Computed values

| Crystal | Space group | Method | Energy of formation [eV per atom] |
|---|---|---|---|
| Ba<sub>15</sub>YZr<sub>4</sub>Ti<sub>12</sub>O<sub>48</sub> | Cm | r²SCAN | -3.45 |
| Sc<sub>39</sub>N<sub>34</sub> | P-3m1 | r²SCAN | -2.03 |
| LiNbO3-type PbZnO3 | R3c | r2SCAN+rVV10 | -1.28 |
| Na<sub>2</sub>NiP<sub>2</sub> | Cmcm | r²SCAN | -0.53 |
| Ti<sub>3</sub>GaC | Cmcm | r²SCAN | -0.76 |
| CrSi<sub>17</sub>N<sub>24</sub> | Pm | r²SCAN | -1.22 |
| Ca26CdO27 | Fm-3m | r2SCAN0 | -3.14 |
| Sc<sub>2</sub>GeN | P6<sub>3</sub>/mmc | r2SCAN+rVV10 | -1.49 |
| Li<sub>3</sub>Ga(BO<sub>3</sub>)<sub>2</sub> | P-1 | r²SCAN | -2.43 |
| GdNi<sub>2</sub>Al | P6<sub>3</sub>/mmc | r²SCAN | -0.52 |
| Ti<sub>5</sub>NbC<sub>6</sub> | C2/m | r²SCAN | -0.95 |
| Ga<sub>2</sub>GeO<sub>5</sub> | Cmcm | r²SCAN | -1.91 |
| Mn<sub>3</sub>NiP<sub>2</sub> | Pmc2<sub>1</sub> | r²SCAN | -0.61 |
| HfTiCN | R3m | r²SCAN | -1.49 |
| Fe<sub>7</sub>Ge<sub>3</sub> | C2/m | r²SCAN | -0.01 |
| YMgAl | P-62m | r²SCAN | -0.36 |